Computed values

formula	space group	theory	result
Ca3 Ni2 Si7	#65	r2SCAN meta-GGA	unscreened plasma energy of free electrons 4.72 eV; least unscreened plasma energy over polarisations 2.79 eV; lowest plasmon 16.20 eV; plasmonic quality −ε1/ε2 at 633 nm 0.18; sunlight absorbed by an opaque piece 40 %; daylight through a 10 nm film 28 %
Mg2BeBr6	C2/c	r2SCAN+rVV10	volume 30 Å³ per atom
C7H13NO2S2	#4	r2SCAN+rVV10	computed least direct gap 4.39 eV
Y3Fe2Ni4	C2/m	r2SCAN meta-GGA	electrons per atom (filled shells, Y 4d) 2.2; band centre from the Fermi level (filled shells, Y 4d) -2.17 eV; electrons per atom (filled shells, Fe 3d) 6.7; band centre from the Fermi level (filled shells, Fe 3d) -2.89 eV; electrons per atom (filled shells, Ni 3d) 8.8; band centre from the Fermi level (filled shells, Ni 3d) -2.15 eV
C2 Si1 Sn1 Zr4	#187	r2SCAN meta-GGA	volume 17 Å³ per atom
Ge2 K1 Zn2	#139	r2SCAN meta-GGA	absorption of a small sphere in water (400 to 700 nm) 8.4 μm²/μm³; absorption of a small sphere in water (700 to 1350 nm) 10 μm²/μm³
Fe5 Ni3	#69	r2SCAN meta-GGA	colour CIELAB (L*) 82; colour CIELAB (a*) 0.00; colour CIELAB (b*) 2; colour CIELAB (C*) 2
C12H19NO3	P1	r2SCAN+rVV10	electrons per atom (filled shells, C 2p) 2.8; band centre from the valence band top (filled shells, C 2p) -4.36 eV; electrons per atom (filled shells, H 1s) 0.6; band centre from the valence band top (filled shells, H 1s) -5.03 eV; electrons per atom (filled shells, O 2p) 4.7; band centre from the valence band top (filled shells, O 2p) -2.61 eV
SrLa2Ta2N6	I4/mmm	r2SCAN shifted to the HSE06 gap	computed onset above band gap 0.72 eV; onset of direct absorption at 10 per μm 1.83 eV; direct absorption at 589 nm 9.3 per μm; efficiency of an ideal solar cell 0.5 μm thick by direct absorption 14.9 %
Cu1 Ga2 Ru1	#123	r2SCAN meta-GGA	nearest neighbours (Ru–Ga) 2.59 Å; nearest neighbours (Cu–Ga) 2.60 Å
Cr6GaAl	Pm-3	r2SCAN meta-GGA	mean Bader basin volume (Cr) 14.1 Å³; mean Bader basin volume (Ga) 17.4 Å³; mean Bader basin volume (Al) 13.7 Å³
Cs3YSc2Se6	C2/m	r2SCAN+rVV10 shifted to the HSE06 gap	refractive index at 589 nm (perpendicular to the ab plane) 2.45; refractive index at 589 nm (along b) 2.60; refractive index at 589 nm (along a) 2.60
C14H13N3OS	P-1	r2SCAN+rVV10	bulk modulus 12 GPa
Sc2 Sn1 Zr1	#123	r2SCAN meta-GGA	wavelength (dip in reflectance) 610 nm; reflectance (dip in reflectance) 41 %
Au1 Ti1 Zn4	#191	r2SCAN meta-GGA	permittivity at 633 nm (ε1) 1.2; permittivity at 633 nm (ε2) 13
Cu2 Pt3 Zn1	#164	r2SCAN meta-GGA	plasma frequency 5.36 eV; rms Fermi velocity 7.23 ×10⁵ m/s; resistivity times mean free path 13.8 ×10⁻¹⁶ Ω m²; lowest plasma frequency 5.35 eV; highest plasma frequency 5.40 eV; resistivity times mean free path along best axis 13.8 ×10⁻¹⁶ Ω m²